Relaxed structures from a DFT study of AsH3 adsorbed on Si(110), with one H on each top Si atom

They can include metastable forms and reference structures, such as a clean host or a free molecule. Learned potentials proposed many of the starting structures, and made any amorphous part.

A slab (AsH27Si60), relaxed in r2SCAN+rVV10 with the first 24 atoms held:
88
Lattice="11.531 0 0 0 10.8715 0 0 0 27" pbc="T T F"
H 0 0.874 5
H 3.844 0.874 5
H 7.687 0.874 5
H 1.922 3.203 5
H 5.766 3.203 5
H 9.609 3.203 5
H 0 6.309 5
H 3.844 6.309 5
H 7.687 6.309 5
H 1.922 8.639 5
H 5.766 8.639 5
H 9.609 8.639 5
Si 0 0 6.214
Si 3.844 0 6.214
Si 7.687 0 6.214
Si 1.922 4.077 6.214
Si 5.766 4.077 6.214
Si 9.609 4.077 6.214
Si 0 5.436 6.214
Si 3.844 5.436 6.214
Si 7.687 5.436 6.214
Si 1.922 9.513 6.214
Si 5.766 9.513 6.214
Si 9.609 9.513 6.214
Si 0 1.359 8.128
Si 3.844 1.36 8.126
Si 7.687 1.359 8.129
Si 1.922 2.718 8.129
Si 5.766 2.718 8.129
Si 9.609 2.718 8.129
Si 0 6.795 8.129
Si 3.844 6.795 8.129
Si 7.688 6.795 8.129
Si 1.922 8.153 8.129
Si 5.766 8.153 8.129
Si 9.609 8.154 8.129
Si -0.001 -0.001 10.046
Si 3.844 -0.001 10.042
Si 7.687 -0.001 10.048
Si 1.921 4.078 10.047
Si 5.765 4.078 10.048
Si 9.609 4.078 10.048
Si 0 5.438 10.049
Si 3.843 5.437 10.049
Si 7.687 5.436 10.048
Si 1.922 9.513 10.048
Si 5.766 9.512 10.048
Si 9.609 9.512 10.048
Si -0.001 1.359 11.964
Si 3.844 1.359 11.958
Si 7.687 1.359 11.968
Si 1.922 2.717 11.965
Si 5.765 2.718 11.967
Si 9.609 2.718 11.967
Si 0.001 6.796 11.97
Si 3.843 6.795 11.97
Si 7.687 6.794 11.969
Si 1.922 8.158 11.972
Si 5.765 8.153 11.969
Si 9.609 8.153 11.969
Si 1.922 4.08 13.878
Si 5.764 4.082 13.879
Si 9.609 4.084 13.879
Si 0.001 5.425 13.879
Si 3.842 5.425 13.88
Si 7.686 5.425 13.879
Si 1.922 9.528 13.884
Si 5.766 9.521 13.88
Si 9.609 9.522 13.879
Si 3.848 10.866 13.868
Si 7.687 10.864 13.88
Si 11.528 10.868 13.878
H 3.86 0.893 15.061
H 7.687 0.867 15.093
H 11.517 0.879 15.084
H 1.922 3.201 15.089
H 5.762 3.207 15.092
H 9.61 3.209 15.092
H 0.003 6.297 15.093
H 3.841 6.298 15.094
H 7.686 6.299 15.092
H 5.76 8.649 15.095
H 9.61 8.649 15.093
H 1.927 8.652 15.095
H 1.712 0.185 16.886
H 2.883 1.916 17.484
As 2.903 0.43 17.793
H 2.001 0.62 18.999

A slab (AsH27Si60), relaxed in r2SCAN+rVV10 with the first 24 atoms held:
88
Lattice="11.531 0 0 0 10.8715 0 0 0 27" pbc="T T F"
H 0 0.874 5
H 3.844 0.874 5
H 7.687 0.874 5
H 1.922 3.203 5
H 5.766 3.203 5
H 9.609 3.203 5
H 0 6.309 5
H 3.844 6.309 5
H 7.687 6.309 5
H 1.922 8.639 5
H 5.766 8.639 5
H 9.609 8.639 5
Si 0 0 6.214
Si 3.844 0 6.214
Si 7.687 0 6.214
Si 1.922 4.077 6.214
Si 5.766 4.077 6.214
Si 9.609 4.077 6.214
Si 0 5.436 6.214
Si 3.844 5.436 6.214
Si 7.687 5.436 6.214
Si 1.922 9.513 6.214
Si 5.766 9.513 6.214
Si 9.609 9.513 6.214
Si 0 1.359 8.129
Si 3.844 1.359 8.129
Si 7.688 1.358 8.129
Si 1.922 2.717 8.128
Si 5.766 2.717 8.129
Si 9.61 2.718 8.129
Si 0 6.795 8.129
Si 3.844 6.796 8.127
Si 7.688 6.795 8.129
Si 1.922 8.154 8.128
Si 5.766 8.154 8.129
Si 9.61 8.154 8.129
Si 0 0 10.048
Si 3.845 -0.001 10.048
Si 7.689 -0.001 10.049
Si 1.922 4.077 10.045
Si 5.767 4.075 10.048
Si 9.61 4.075 10.049
Si 0 5.435 10.047
Si 3.845 5.434 10.043
Si 7.688 5.435 10.048
Si 1.922 9.513 10.047
Si 5.767 9.512 10.048
Si 9.61 9.511 10.049
Si 0.001 1.358 11.968
Si 3.844 1.358 11.969
Si 7.689 1.357 11.97
Si 1.923 2.719 11.964
Si 5.767 2.716 11.968
Si 9.61 2.717 11.969
Si 0.001 6.792 11.969
Si 3.844 6.794 11.961
Si 7.688 6.792 11.969
Si 1.922 8.152 11.965
Si 5.767 8.152 11.968
Si 9.61 8.152 11.969
Si 1.923 4.085 13.877
Si 5.767 4.083 13.878
Si 9.611 4.084 13.881
Si 0.002 5.428 13.883
Si 3.847 5.426 13.87
Si 7.689 5.426 13.88
Si 1.923 9.518 13.876
Si 5.765 9.517 13.88
Si 9.61 9.518 13.88
Si 0.001 10.861 13.878
Si 3.844 10.86 13.878
Si 7.687 10.859 13.88
H 0.003 0.863 15.091
H 3.842 0.861 15.092
H 7.687 0.861 15.093
H 1.928 3.199 15.081
H 5.762 3.211 15.092
H 9.611 3.21 15.094
H 0.003 6.305 15.094
H 3.856 6.311 15.075
H 7.687 6.301 15.092
H 1.923 8.639 15.087
H 5.761 8.642 15.093
H 9.612 8.644 15.093
H 2.046 7.127 16.951
H 1.913 4.967 17.081
As 2.606 6.06 17.871
H 1.422 6.188 18.812

A slab (AsH27Si60), relaxed in r2SCAN+rVV10 with the first 24 atoms held:
88
Lattice="11.531 0 0 0 10.8715 0 0 0 27" pbc="T T F"
H 0 0.874 5
H 3.844 0.874 5
H 7.687 0.874 5
H 1.922 3.203 5
H 5.766 3.203 5
H 9.609 3.203 5
H 0 6.309 5
H 3.844 6.309 5
H 7.687 6.309 5
H 1.922 8.639 5
H 5.766 8.639 5
H 9.609 8.639 5
Si 0 0 6.214
Si 3.844 0 6.214
Si 7.687 0 6.214
Si 1.922 4.077 6.214
Si 5.766 4.077 6.214
Si 9.609 4.077 6.214
Si 0 5.436 6.214
Si 3.844 5.436 6.214
Si 7.687 5.436 6.214
Si 1.922 9.513 6.214
Si 5.766 9.513 6.214
Si 9.609 9.513 6.214
Si 0 1.36 8.128
Si 3.844 1.36 8.127
Si 7.687 1.359 8.129
Si 1.922 2.718 8.128
Si 5.766 2.718 8.129
Si 9.609 2.718 8.129
Si 0 6.795 8.129
Si 3.844 6.795 8.129
Si 7.687 6.795 8.129
Si 1.922 8.153 8.128
Si 5.766 8.154 8.129
Si 9.609 8.154 8.129
Si -0.001 0 10.046
Si 3.844 -0.001 10.045
Si 7.687 0 10.048
Si 1.922 4.077 10.047
Si 5.766 4.077 10.048
Si 9.609 4.077 10.048
Si 0 5.436 10.048
Si 3.844 5.436 10.048
Si 7.688 5.436 10.049
Si 1.922 9.513 10.046
Si 5.766 9.512 10.048
Si 9.609 9.512 10.049
Si 0 1.357 11.966
Si 3.843 1.358 11.963
Si 7.688 1.358 11.969
Si 1.921 2.717 11.965
Si 5.766 2.717 11.968
Si 9.61 2.717 11.968
Si 0 6.795 11.968
Si 3.843 6.795 11.968
Si 7.687 6.794 11.969
Si 1.922 8.156 11.966
Si 5.765 8.154 11.969
Si 9.609 8.154 11.97
Si 1.922 4.083 13.876
Si 5.765 4.084 13.88
Si 9.61 4.084 13.879
Si 0.001 5.426 13.878
Si 3.843 5.427 13.878
Si 7.687 5.426 13.879
Si 1.922 9.521 13.879
Si 5.766 9.521 13.881
Si 9.61 9.522 13.881
Si 0 10.865 13.879
Si 3.844 10.864 13.873
Si 7.688 10.864 13.881
H 3.85 0.88 15.079
H 7.688 0.867 15.093
H 11.529 0.876 15.087
H 1.923 3.205 15.087
H 5.763 3.21 15.093
H 9.611 3.21 15.093
H 0.003 6.299 15.092
H 3.841 6.299 15.092
H 7.687 6.299 15.093
H 1.925 8.634 15.082
H 5.762 8.649 15.095
H 9.611 8.648 15.094
H 1.668 10.557 17.043
H 2.052 1.817 17.161
As 2.584 0.579 17.858
H 1.547 0.704 18.959

A slab (AsH27Si60), relaxed in r2SCAN+rVV10 with the first 24 atoms held:
88
Lattice="11.531 0 0 0 10.8715 0 0 0 27" pbc="T T F"
H 0 0.874 5
H 3.844 0.874 5
H 7.687 0.874 5
H 1.922 3.203 5
H 5.766 3.203 5
H 9.609 3.203 5
H 0 6.309 5
H 3.844 6.309 5
H 7.687 6.309 5
H 1.922 8.639 5
H 5.766 8.639 5
H 9.609 8.639 5
Si 0 0 6.214
Si 3.844 0 6.214
Si 7.687 0 6.214
Si 1.922 4.077 6.214
Si 5.766 4.077 6.214
Si 9.609 4.077 6.214
Si 0 5.436 6.214
Si 3.844 5.436 6.214
Si 7.687 5.436 6.214
Si 1.922 9.513 6.214
Si 5.766 9.513 6.214
Si 9.609 9.513 6.214
Si 0 1.36 8.129
Si 3.844 1.359 8.129
Si 7.687 1.36 8.128
Si 1.922 2.718 8.129
Si 5.765 2.718 8.129
Si 9.609 2.718 8.129
Si 0 6.795 8.129
Si 3.844 6.795 8.129
Si 7.687 6.795 8.128
Si 1.922 8.154 8.129
Si 5.765 8.154 8.128
Si 9.609 8.153 8.127
Si 0 0.001 10.048
Si 3.844 0.001 10.049
Si 7.687 0 10.047
Si 1.922 4.077 10.048
Si 5.765 4.076 10.048
Si 9.609 4.076 10.048
Si 0 5.435 10.048
Si 3.844 5.436 10.048
Si 7.687 5.435 10.047
Si 1.922 9.513 10.048
Si 5.765 9.514 10.047
Si 9.609 9.514 10.043
Si 0 1.359 11.97
Si 3.844 1.359 11.97
Si 7.687 1.357 11.969
Si 1.921 2.719 11.969
Si 5.766 2.718 11.969
Si 9.608 2.718 11.969
Si 0 6.795 11.967
Si 3.843 6.795 11.968
Si 7.687 6.795 11.965
Si 1.922 8.155 11.969
Si 5.765 8.154 11.966
Si 9.609 8.154 11.96
Si 1.921 4.087 13.879
Si 5.766 4.087 13.879
Si 9.608 4.087 13.879
Si 3.844 5.429 13.879
Si 7.687 5.431 13.877
Si 11.53 5.43 13.879
Si 1.921 9.52 13.881
Si 5.764 9.518 13.879
Si 9.611 9.519 13.869
Si 0 10.863 13.881
Si 3.844 10.862 13.88
Si 7.687 10.86 13.88
H 3.846 0.864 15.094
H 7.692 0.868 15.089
H 11.525 0.863 15.095
H 1.92 3.214 15.092
H 5.768 3.214 15.093
H 9.607 3.214 15.093
H 3.844 6.303 15.092
H 7.687 6.309 15.088
H 11.528 6.304 15.092
H 1.921 8.646 15.093
H 5.761 8.638 15.088
H 9.617 8.629 15.071
H 7.423 9.665 17.032
H 8.299 7.705 17.358
As 8.557 9.108 17.872
H 7.629 8.893 19.054
